DFT results

At the r2SCAN+rVV10 level, CsLi2PuBr6 in R3 shows a magnetic moment per atom of 0.50 Bohr magnetons per atom.